Simulation summary

Task: estimate the r2SCAN+rVV10 result for LaLuO3 crystallized in a perovskite lattice ((001)-oriented film under +3% biaxial strain, space group P21/m) (remark: not checked against measurements).
Answer: effective coordination number (ECoN) of Lu 5.9, largest deviation of Lu from its ideal lattice site 0.00 angstrom and largest deviation of O from its ideal lattice site 0.74 angstrom

Q: What does r2SCAN+rVV10 give for polar orthorhombic HfO2 (space group Pca2_1) with 6.25% of the cations replaced by Lu and 6.25% by Nb (zero stress, one Hf28Lu2Nb2O64 special quasirandom structure (SQS))?
A: The Lu effective coordination number is 6.8, the d_mean(Lu), bond length is 2.224 angstrom, the Hf effective coordination number is 6.8, the d_mean(Hf), bond length is 2.131 angstrom, the Nb effective coordination number is 6.5 and the d_mean(Nb), bond length is 2.045 angstrom.

Task: estimate the r2SCAN+rVV10 result for monoclinic (P21/c) HfO2 with Lu on 18.8% of the cation sites and compensating vacancies on 4.69% of the O sites (stress-free, one quasi-random Hf26Lu6O61 cell).
Answer: Lu effective coordination number 6.5, d_mean(Lu), bond length 2.231 angstrom, Hf effective coordination number 6.4, d_mean(Hf), bond length 2.114 angstrom, O effective coordination number 3.4 and d_mean(O), bond length 2.131 angstrom

Task: estimate the r2SCAN+rVV10 result for Lu/Ta co-doped orthorhombic Pbcn HfO2 with 12.5% Lu and 12.5% Ta on the cation sites (zero stress, one Hf24Lu4Ta4O64 special quasirandom structure (SQS)).
Answer: Lu effective coordination number 5.8, d_mean(Lu), bond length 2.182 angstrom, Hf effective coordination number 5.8, d_mean(Hf), bond length 2.080 angstrom, Ta effective coordination number 5.7 and d_mean(Ta), bond length 1.983 angstrom

Task: estimate the r2SCAN+rVV10 result for ZrO2, tetragonal, S.G. P42/nmc, cation sites 6.25% Lu and 6.25% Nb (zero stress, one Zr28Lu2Nb2O64 special quasirandom structure (SQS)).
Answer: Lu effective coordination number 7.6, d_mean(Lu), bond length 2.275 angstrom, Zr effective coordination number 6.7, d_mean(Zr), bond length 2.153 angstrom, Nb effective coordination number 4.4 and d_mean(Nb), bond length 1.930 angstrom

Q: What does r2SCAN+rVV10 give for polar orthorhombic HfO2 (space group Pca2_1) with 3.12% of the cations replaced by Lu and 3.12% by Ta (zero stress, one Hf30LuTaO64 special quasirandom structure (SQS))?
A: The Lu effective coordination number is 6.8, the d_mean(Lu), bond length is 2.225 angstrom, the Hf effective coordination number is 6.8, the d_mean(Hf), bond length is 2.131 angstrom, the Ta effective coordination number is 6.6 and the d_mean(Ta), bond length is 2.046 angstrom.